First-principles data

Within r²SCAN+U, by a search for non-collinear orders, orthorhombic nickel arsenate is found to have a net magnetic moment (non-collinear calculation) of 0.00 μB per formula unit.

Ba₂CoO₄ in P2₁/c, #14 was studied in r²SCAN+U, by a search for non-collinear orders, where its net magnetic moment (non-collinear calculation) equals 0.00 μB per formula unit.